Simulation summary

* the reaction Ti(CH3)Cl2* → Ti(CH3)Cl* + Cl* on Al-terminated γ-TiAl(110): optB88-vdW//rev-vdW-DF2 (remark: the same calculation in rev-vdW-DF2 missed its lab check; no saddle was found on the path) Ea along the proposed path (from the adsorbed reactant) 0.39 eV
* metal–ligand bond cleavage on Ir(211) (Ir(cyclo[C(CHCH3)CHCHCHCH])(chd)* → Ir(chd)* + cyclo[C(CHCH3)CHCHCHCH]*), chd: 1,3-cyclohexadiene: rev-vdW-DF2 (remark: this method missed its lab check; an earlier saddle may be higher; no saddle, and the path may rise further) Ea along the proposed path (from the adsorbed reactant) 0.17 eV
* on Mo(111), the step SiHOC(CH3)(CHC(CH3)(O))(a) → acac(a) + SiH(a), acac: acetylacetonate: r2SCAN+rVV10//rev-vdW-DF2 (remark: the same calculation in rev-vdW-DF2 missed its lab check; the barrier may be far too high, as the path may not begin at the reactant's lowest pose; no saddle, as the path falls straight to the products) Ea along the proposed path (from the adsorbed reactant) 0.45 eV
* reaction Ru(chd)(CO)2* → Ru(chd)(CO)* + CO* on Ru(10-11), chd: 1,3-cyclohexadiene: optB88-vdW//rev-vdW-DF2 (remark: the same calculation in rev-vdW-DF2 missed its lab check; no saddle was found on the path) Ea along the proposed path (from the adsorbed reactant) 0.12 eV
* O3* → O2* + O* on Rh(111) precovered with 4.0 Cl/nm², surface cell area 1.01 nm²: rev-vdW-DF2 (remark: this method missed its lab check on clean surfaces' barriers; an adsorbed state may be short-lived; it may split as it lands; a stray imaginary mode, so a lower structure may lie near; no saddle was found on the path) Ea along the proposed path (from the adsorbed reactant) 0.12 eV
* reaction Co(CH3CH(CH2)NC(CH3)NCH(CH3)CH3)(iPr-amd)* → Co(iPr-amd)* + CH3CH(CH2)NC(CH3)NCH(CH3)CH3* on Co(0001), iPr-amd: N,N'-diisopropylacetamidinate: optB88-vdW//rev-vdW-DF2 (remark: the same calculation in rev-vdW-DF2 missed its lab check; the barrier may be far too high, as the path may not begin at the reactant's lowest pose; no saddle was found on the path) Ea along the proposed path (from the adsorbed reactant) 1.19 eV
* Al(CH3CH(CH2)CH3)2F(ad) → Al(CH3CH(CH2)CH3)F(ad) + CH3CH(CH2)CH3(ad) on CoAl(110) (Al/Co-terminated): rev-vdW-DF2 (remark: this method missed its lab check; an earlier saddle may be higher; no saddle was found on the path; the top lies below the separated reactants or products) Ea along the proposed path (from the adsorbed reactant) -0.02 eV, maximum energy along the proposed reaction path, relative to the gas-phase reactant -2.02 eV
* reaction Ru(cyclo[CCHCHCHCH])* → Ru* + cyclo[CCHCHCHCH]* on Ru/Si-terminated CsCl-type RuSi(110): r2SCAN+rVV10//rev-vdW-DF2 (remark: the same calculation in rev-vdW-DF2 missed its lab check; no saddle, and the path may rise further) Ea along the proposed path (from the adsorbed reactant) 1.79 eV
* reaction Ni(dmap)* → Ni* + dmap* on Si-terminated NiSi2(111), dmap: 1-dimethylamino-2-propoxide: RPBE//rev-vdW-DF2 (remark: no saddle was found on the path) Ea along the proposed path (from the adsorbed reactant) 0.30 eV
* the reaction AlF3* → AlF2* + F* on Al/Ni-terminated NiAl(110): rev-vdW-DF2 (remark: this method missed its lab check; no saddle was found on the path; the top lies below the separated reactants or products) Ea along the proposed path (from the adsorbed reactant) 0.69 eV, maximum energy along the proposed reaction path, relative to the gas-phase reactant -1.21 eV
* surface reaction Co(PF3)3_ads → Co(PF3)2_ads + PF3_ads on CoSi2(111), Si termination: RPBE//rev-vdW-DF2 (remark: no saddle, as the path falls straight to the products) Ea along the proposed path (from the adsorbed reactant) 0.50 eV
* SiClI* dissociation to SiI* + Cl* on the NiSi(111) surface exposing both Ni and Si: rev-vdW-DF2 (remark: this method missed its lab check; the surface itself rearranges; a bond is so stretched that an adsorbate may be little more than its pieces; no saddle, as the path falls straight to the products; further bonds break past the saddle) Ea along the proposed path (from the adsorbed reactant) 0.16 eV
* dissociation of adsorbed SiH3N(CH3)2 into SiH2N(CH3)2* and H* on Si-terminated Mo5Si3(110): optB88-vdW//rev-vdW-DF2 (remark: the same calculation in rev-vdW-DF2 missed its lab check; no saddle was found on the path) Ea along the proposed path (from the adsorbed reactant) 0.00 eV, maximum energy along the proposed reaction path, relative to the gas-phase reactant -1.41 eV
* surface reaction Al(CH3)Br_ads → AlBr_ads + CH3_ads over W(110): RPBE//rev-vdW-DF2 (remark: a bond is so stretched that an adsorbate may be little more than its pieces; the barrier may be far too high, as the path may not begin at the reactant's lowest pose; no saddle, as the path falls straight to the products) Ea along the proposed path (from the adsorbed reactant) 0.40 eV
* SiH2N(CH3)2(ads) → N(CH3)2(ads) + SiH2(ads) on ScSi(010) (Sc/Si termination, cell axes c < a < b): RPBE//rev-vdW-DF2 (remark: the program warned about an electronic state; no saddle, as the path falls straight to the products) Ea along the proposed path (from the adsorbed reactant) 0.34 eV
* surface decomposition of WO2I2* to WOI2* + O* on the Si termination of tetragonal-phase WSi2(112): RPBE//rev-vdW-DF2 (remark: the surface itself rearranges; an earlier saddle may be higher; no saddle was found on the path) Ea along the proposed path (from the adsorbed reactant) 0.62 eV, maximum energy along the proposed reaction path, relative to the gas-phase reactant -0.88 eV
* the reaction SiH2I* → SiHI* + H* on Si-terminated hexagonal MoSi2(10-11): RPBE//rev-vdW-DF2 (remark: the surface itself rearranges; no saddle, as the path falls straight to the products; the top lies below the separated reactants or products) Ea along the proposed path (from the adsorbed reactant) -0.06 eV
* Al(CH3CH(CH2)CH3)I2* → AlI2* + CH3CH(CH2)CH3* on the Al-terminated Al3Ta(110) surface: RPBE//rev-vdW-DF2 (remark: no saddle was found on the path) Ea along the proposed path (from the adsorbed reactant) 0.26 eV, maximum energy along the proposed reaction path, relative to the gas-phase reactant -0.71 eV
* the reaction Al(C2H5)2(EtCp)* → Al(C2H5)2* + (EtCp)* on Al-terminated RuAl(100): rev-vdW-DF2 (remark: this method missed its lab check; no saddle, and the path may rise further) Ea along the proposed path (from the adsorbed reactant) 0.09 eV, maximum energy along the proposed reaction path, relative to the gas-phase reactant -1.69 eV
* ScI(ads) → Sc(ads) + I(ads) on mixed Al/Sc-terminated Al3Sc(111): optB88-vdW//rev-vdW-DF2 (remark: the same calculation in rev-vdW-DF2 missed its lab check; no saddle was found on the path) Ea along the proposed path (from the adsorbed reactant) 0.90 eV
* reaction Co(CH3CH(CH2)NC(CH3)NCH(CH3)CH3)(iPr-amd)* → Co(iPr-amd)* + CH3CH(CH2)NC(CH3)NCH(CH3)CH3* on Co/Si-terminated CoSi(100), iPr-amd: N,N'-diisopropylacetamidinate: r2SCAN+rVV10//rev-vdW-DF2 (remark: the same calculation in rev-vdW-DF2 missed its lab check; the energy of spin polarization is rev-vdW-DF2's; the barrier may be far too high, as the path may not begin at the reactant's lowest pose; an earlier saddle may be higher; no saddle was found on the path; the slab's lower magnetic state isn't used) Ea along the proposed path (from the adsorbed reactant) 0.91 eV
* SiHCH3(a) → SiCH3(a) + H(a) on the Ni(111) facet: RPBE//rev-vdW-DF2 (remark: a stray imaginary mode, so a lower structure may lie near; no saddle was found on the path) Ea along the proposed path (from the adsorbed reactant) 0.01 eV
* reaction Mo((CH3)3CNH)N* → MoN* + (CH3)3CNH* on Mo/N-terminated β-Mo2N(001): rev-vdW-DF2 (remark: this method missed its lab check; no saddle, as the path falls straight to the products) Ea along the proposed path (from the adsorbed reactant) 0.89 eV
* reaction Al(CH3CH(CH2)CH3)3* → Al(CH3CH(CH2)CH3)2* + CH3CH(CH2)CH3* on Al-terminated θ-CuAl2(001): optB88-vdW//rev-vdW-DF2 (remark: the same calculation in rev-vdW-DF2 missed its lab check; no saddle, as the path falls straight to the products) Ea along the proposed path (from the adsorbed reactant) 0.19 eV, maximum energy along the proposed reaction path, relative to the gas-phase reactant -1.27 eV